Calculations on tetragonal In3AlSb4 (P-4m2) with r²SCAN yield a lowest ω_opt(Γ) (< 0 if imaginary) of 38.96 cm⁻¹, an average lattice thermal conductivity at 300 K of 11.84 W/(m K), a lattice thermal conductivity perpendicular to the c axis at 300 K of 12.89 W/(m K), a κ_L along the c axis at 300 K of 9.730 W/(m K) and an average lattice thermal conductivity of the isotopically pure crystal at 300 K of 11.91 W/(m K). Calculations on MgCd3S4 (R3m) (-4.5% biaxial strain in the (10-10) plane, other dimensions held) with HSE yield a lowest ω_opt(Γ) (< 0 if imaginary) of 28.26 cm⁻¹. With EAM (force field), we obtain for TaMo5 (P2/m) a lowest ω_opt(Γ) (< 0 if imaginary) of 143.0 cm⁻¹. Calculations on cubic CoPdAs (F-43m) (fixed RuPdAs cell) with SOGGA yield a lowest ω_opt(Γ) (< 0 if imaginary) of 174.9 cm⁻¹. Calculations on orthorhombic Sc4AsP2Te (Cmmm) with r²SCAN yield a lowest ω_opt(Γ) (< 0 if imaginary) of 108.6 cm⁻¹. Calculations on MoAlC (P4/nmm) with GGA-PBEsol yield a lowest ω_opt(Γ) (< 0 if imaginary) of 56.75 cm⁻¹. With PET-MAD-S 1.6 (machine-learned potential), we obtain for trigonal Ga2Al4P3As3 (P3m1) a lowest ω_opt(Γ) (< 0 if imaginary) of 47.11 cm⁻¹, an average lattice thermal conductivity at 300 K of 41.78 W/(m K), a lattice thermal conductivity perpendicular to the c axis at 300 K of 47.97 W/(m K), a κ_L along the c axis at 300 K of 29.39 W/(m K) and an average lattice thermal conductivity of the isotopically pure crystal at 300 K of 42.44 W/(m K). With PET-OMAD-S (machine-learned potential), we obtain for Mn2P (I4/mcm) (+2.4% shear strain between [001] and [110]) a lowest ω_opt(Γ) (< 0 if imaginary) of 197.8 cm⁻¹. Calculations on rhombohedral V3Mo3Sb2 (R32) with GGA-PBEsol yield a lowest ω_opt(Γ) (< 0 if imaginary) of 115.9 cm⁻¹, a phonon resistivity ρ_ph perpendicular to c at T = 300 K of 27.89 μΩ-cm, a phonon-limited electrical resistivity ρ_c at 300 K of 28.11 μΩ-cm, a λ_ep of 0.470 and a mean free path of electrons at 300 K of 4.359 nm. With r²SCAN, we obtain for rhombohedral CdB2GeO6 (R-3) a lowest ω_opt(Γ) (< 0 if imaginary) of 142.2 cm⁻¹, a mean high-frequency relative permittivity of 3.410, an isotropically averaged refractive index n(λ → ∞) of 1.847 and an optical birefringence (extraordinary minus ordinary) of -0.113. Calculations on tetragonal Ti5WIn2 (I4/mmm) with HSE yield a lowest ω_opt(Γ) (< 0 if imaginary) of -50.71 cm⁻¹. Calculations on scheelite-type scandium vanadate (ε_biax = +1.5% in the (001) plane) with r²SCAN yield a lowest ω_opt(Γ) (< 0 if imaginary) of 185.0 cm⁻¹, a mean high-frequency relative permittivity of 5.533, an isotropically averaged refractive index n(λ → ∞) of 2.352 and an optical birefringence (extraordinary minus ordinary) of -0.158.